## alpha-quartz SiO₂ (space group No. 154), substitutional gallium on the silicon site next to substitutional aluminum on the silicon site, charge -1, spin 1/2, about C1 symmetry, nucleus: Ga with 4 O at 1.78 to 1.90 Å, part of the defect, 1.9 Å from the atom with the most spin
HSE06 results
⁶⁹Ga quadrupole coupling constant: 32.9 MHz
η: 0.11
Voronoi spin population of the atom: -0.005 electrons
spin-up minus spin-down s occupation in the atom's PAW sphere: -0.005 electrons
integrated p spin density inside the atomic PAW sphere: -0.010 electrons
d-orbital spin population in the atom's PAW sphere: 0.005 electrons

## pristine (100)-oriented Si₀.₅Ge₀.₅ surface with p(2×2)-ordered asymmetric dimers, recoil ejection of Si from the surface, kick along the outward normal to the Si atom, which has 3 Si-Ge and 1 Si-Si bonds to the surface and lies 1.55 Å below the highest atom, 1.22 nm² cell at 0 K
r2SCAN results
remark: not checked against measurements
rigid dissociation energy for loss of neutral Si (no atoms relaxed): 7.43 eV